Simulation summary

a-InGaZnO₄ cooled at a rate of 3 × 10¹² K/s, O atom (bonded to 1 In, 1 Ga and 1 Zn; 3.80 Å from the defect) at an O vacancy holding two H (charge 0; as two H on metals; the missing O was bonded to 2 In and 1 Zn; nearest metals In at 2.0 Å, In at 2.1 Å, Zn at 2.2 Å, Ga at 2.9 Å and Zn at 3.3 Å) by LAK on r2SCAN geometries (remark: such values missed their lab check; a learned potential made the glass) => C_Q(¹⁷O) 4.19 MHz